crystal  system  functional  remark  result
amorphous In-Zn oxide (In:Zn = 1:1)  In atom (bonded to 5 O; 3.06 Å from the defect) at an O vacancy holding one H (charge -1; as H on metal; the missing O was bonded to 2 In and 1 Zn; nearest metals In at 1.9 Å, Zn at 2.1 Å, In at 2.2 Å, In at 3.2 Å and Zn at 3.6 Å)  HSE06 on r2SCAN geometries  such values missed their lab check, which had only other elements; a learned potential made the glass; the structure isn't a minimum in HSE06; it may ionize in a larger cell; metals trap two of the electrons, and in HSE06 such forms are almost never as stable as charge +1  C_Q (e²qQ/h) of ¹¹⁵In -242 MHz
amorphous In-Ga-Zn oxide (In:Ga:Zn = 1:1:2)  In atom (bonded to 6 O at 2.10 to 2.30 Å), defect-free, quenched sample 1  HSE06 on r2SCAN geometries  such values missed their lab check, which had only other elements; a learned potential made the glass  C_Q (e²qQ/h) of ¹¹⁵In 182 MHz
amorphous In-Ga-Zn oxide (In:Ga:Zn = 3:2:1)  In atom (bonded to 6 O; 3.79 Å from the defect) at an O vacancy holding one H (charge -1; as H on metal; the missing O was bonded to 2 In and 2 Ga; nearest metals In at 2.0 Å, In at 2.3 Å, Ga at 2.3 Å, Ga at 2.3 Å and In at 2.9 Å)  HSE06 on r2SCAN geometries  such values missed their lab check, which had only other elements; a learned potential made the glass; it may ionize in a larger cell; metals trap two of the electrons, and in HSE06 such forms are almost never as stable as charge +1  C_Q (e²qQ/h) of ¹¹⁵In 225 MHz
In-Ga-Zn oxide (amorphous, 3:1:1 metal atomic ratio)  In atom (neighbours O at 2.02, 2.11, 2.19 and 2.19 Å; H at 1.91 Å; nearest metal In at 3.04 Å; 1.91 Å from the defect) at interstitial H (charge -1; as H on metal; nearest metals In at 1.9 Å, In at 1.9 Å, Ga at 2.7 Å, Zn at 3.0 Å and Zn at 3.0 Å)  LAK on r2SCAN geometries  such values missed their lab check, which had only other elements; a learned potential made the glass; usually not the lowest form at this charge; includes a lasting rearrangement of the glass  C_Q (e²qQ/h) of ¹¹⁵In -236 MHz; EFG asymmetry parameter η 0.74
In-Ga-Zn oxide (amorphous, 1:4:1 metal atomic ratio)  In atom (bonded to 5 O at 2.05 to 2.46 Å), defect-free, quenched sample 1  LAK on r2SCAN geometries  such values missed their lab check, which had only other elements; a learned potential made the glass  C_Q (e²qQ/h) of ¹¹⁵In 196 MHz
non-crystalline In-Zn oxide of metal composition In:Zn = 1:2  In atom (bonded to 6 O; 3.63 Å from the defect) at interstitial H (charge -1; as H on metal; nearest metals Zn at 1.7 Å, Zn at 1.7 Å, Zn at 1.8 Å, Zn at 2.8 Å and In at 3.2 Å)  LAK on r2SCAN geometries  such values missed their lab check, which had only other elements; a learned potential made the glass; it may ionize in a larger cell; usually not the lowest form at this charge  C_Q (e²qQ/h) of ¹¹⁵In 302 MHz
InGaZnO4 (amorphous, low density, 5.53 g/cm³)  In atom (with a share of the trapped electrons; neighbours O at 2.05, 2.14 and 2.18 Å; nearest metal In at 2.93 Å; 2.65 Å from the defect) at an O vacancy holding one H (charge -1; as H on metal; the missing O was bonded to 3 In and 1 Ga; nearest metals Ga at 2.0 Å, In at 2.2 Å, In at 2.3 Å, In at 2.7 Å and In at 3.0 Å)  DFT (r2SCAN)  such values missed their lab check, which had only other elements; a learned potential made the glass; metals trap two of the electrons, and in HSE06 such forms are almost never as stable as charge +1  C_Q (e²qQ/h) of ¹¹⁵In 183 MHz; EFG asymmetry parameter η 0.65
amorphous In-Ga-Zn oxide (In:Ga:Zn = 10:1:1)  In atom (bonded to 5 O; to 6 O without the defect; 2.35 Å from the defect) at an O vacancy holding one H (charge +1; as H on metal; the missing O was bonded to 3 In; nearest metals In at 2.1 Å, In at 2.2 Å, In at 2.3 Å, In at 3.5 Å and In at 3.8 Å)  LAK on r2SCAN geometries  such values missed their lab check, which had only other elements; a learned potential made the glass; the sign means little, as η is near 1  C_Q (e²qQ/h) of ¹¹⁵In 176 MHz
non-crystalline In-Ga oxide of metal composition In:Ga = 1:1  In atom (bonded to 7 O; 3.31 Å from the defect) at an O vacancy (charge +2; the missing O was bonded to 3 In; nearest metals In at 1.9 Å, In at 2.3 Å, In at 2.4 Å, In at 3.1 Å and Ga at 3.2 Å)  DFT (r2SCAN)  such values missed their lab check, which had only other elements; a learned potential made the glass  C_Q (e²qQ/h) of ¹¹⁵In -118 MHz; EFG asymmetry parameter η 0.51
non-crystalline In-Zn oxide of metal composition In:Zn = 5:1  In atom (bonded to 6 O; 3.85 Å from the defect) at an O vacancy (charge +2; the missing O was bonded to 3 In and 1 Zn; nearest metals Zn at 2.5 Å, In at 2.6 Å, In at 2.7 Å, In at 2.7 Å and In at 3.0 Å)  LAK on r2SCAN geometries  such values missed their lab check, which had only other elements; a learned potential made the glass  C_Q (e²qQ/h) of ¹¹⁵In 219 MHz
In-Ga-Zn oxide (amorphous, 1:2:1 metal atomic ratio)  In atom (bonded to 5 O; 2.65 Å from the defect) at interstitial H (charge -1; as a hydroxyl; nearest metals Zn at 2.3 Å, Zn at 2.4 Å, Ga at 2.5 Å, In at 2.7 Å and In at 3.0 Å)  DFT (r2SCAN)  such values missed their lab check, which had only other elements; a learned potential made the glass; metals trap two of the electrons, and in HSE06 such forms are almost never as stable as charge +1; the sign means little, as η is near 1  C_Q (e²qQ/h) of ¹¹⁵In 115 MHz; EFG asymmetry parameter η 0.99
In-Ga-Zn oxide (amorphous, 2:2:1 metal atomic ratio)  In atom (bonded to 6 O; 4.00 Å from the defect) at interstitial H (charge -1; as H on metal; nearest metals Ga at 1.6 Å, In at 2.7 Å, Zn at 2.8 Å, In at 3.1 Å and Ga at 3.5 Å)  HSE06 on r2SCAN geometries  such values missed their lab check, which had only other elements; a learned potential made the glass; usually not the lowest form at this charge; includes a lasting rearrangement of the glass  C_Q (e²qQ/h) of ¹¹⁵In 257 MHz
In-Ga-Zn oxide (amorphous, 2:1:1 metal atomic ratio)  In atom (bonded to 6 O; to 5 O without the defect; 2.98 Å from the defect) at an O vacancy (charge +2; the missing O was bonded to 2 In and 2 Ga; nearest metals In at 2.2 Å, In at 2.5 Å, Ga at 2.5 Å, Ga at 2.6 Å and In at 3.0 Å)  HSE06 on r2SCAN geometries  such values missed their lab check, which had only other elements; a learned potential made the glass; includes a lasting rearrangement of the glass  C_Q (e²qQ/h) of ¹¹⁵In 116 MHz
non-crystalline In-Ga oxide of metal composition In:Ga = 1:2  In atom (bonded to 5 O; 3.24 Å from the defect) at an O vacancy (charge +2; the missing O was bonded to 1 In and 2 Ga; nearest metals Ga at 1.7 Å, Ga at 1.9 Å, In at 2.2 Å, In at 3.2 Å and Ga at 3.5 Å)  HSE06 on r2SCAN geometries  such values missed their lab check, which had only other elements; a learned potential made the glass  C_Q (e²qQ/h) of ¹¹⁵In 300 MHz
non-crystalline In-Zn oxide of metal composition In:Zn = 1:3  In atom (bonded to 5 O; 3.23 Å from the defect) at an O vacancy (charge +2; the missing O was bonded to 2 In and 2 Zn; nearest metals In at 2.2 Å, Zn at 2.5 Å, Zn at 2.5 Å, In at 2.7 Å and In at 3.2 Å)  DFT (r2SCAN)  such values missed their lab check, which had only other elements; a learned potential made the glass  C_Q (e²qQ/h) of ¹¹⁵In 106 MHz; EFG asymmetry parameter η 0.34
In-Ga-Zn oxide (amorphous, 4:2:3 metal atomic ratio)  In atom (bonded to 6 O; 3.38 Å from the defect) at an O vacancy holding two H (charge +2; as one H on metal and a hydroxyl; the missing O was bonded to 1 In, 1 Ga and 2 Zn; nearest metals Ga at 1.8 Å, Zn at 2.1 Å, In at 2.5 Å, Zn at 2.9 Å and Zn at 3.5 Å)  LAK on r2SCAN geometries  such values missed their lab check, which had only other elements; a learned potential made the glass  C_Q (e²qQ/h) of ¹¹⁵In -134 MHz